Q: What does r2SCAN+rVV10 give for Co_Ti at the coincidence-site interface between C54 TiSi2(001) and bilayer graphene (most stable site, one solute atom per 0.59 nm², matched at 1:4 surface cells, rotated by 0.1°, graphene strained by -2.8% and -3.4%, with a the shortest axis and c the longest) (remark: an idealized interface, with no sites tried inside the graphene)?
A: The solute-to-nearest-Si distance for the Co solute is 2.20 angstrom, the solute-to-nearest-Ti distance for the Co solute is 2.93 angstrom, the Bader partial charge of the Co impurity atom is -0.56 e, the Hirshfeld magnetic moment on the Co solute atom is 0.00 μB and the Co solute Voronoi volume is 14.2 Å3.